Simulation summary

With r²SCAN, we obtain for LaMg5Ag2 (space group Immm) a volume of 23.6 Å³ per atom.
Calculations on Be$_{2}$(BO$_{3}$)Cl (space group R$\bar{3}$c) with r²SCAN yield a volume of 12.6 Å³ per atom.
Calculations on Ca$_{2}$Si$_{3}$ (space group Cmcm) with r²SCAN yield a volume of 21.8 Å³ per atom.
Calculations on Ag$_{2}$CuBr$_{4}$ (space group I$\bar{4}$2m) with r²SCAN+rVV10 yield a volume of 26.3 Å³ per atom.